With PBE+U, we obtain for Eu3AlP3 [No. 64] a formation energy from the elements of -1.1 eV/atom.